First-principles data

GGA-PBE gives Y2SeS (space group P4/mmm) (remark: doubtful: it includes the strain energy of another functional's geometry) a mixing enthalpy with respect to Fm-3m YS and Fm-3m YSe of 24.30 meV/atom.